Calculated properties

## gas-phase electron-impact dissociative ionization e + CrO₂(OH)₂ → CrO₂(OH)⁺ + OH + 2e
ωB97M-V//ωB97X-D3(BJ) results
remark: not checked against measurements
thermochemical threshold E_th(0 K): 13.63 eV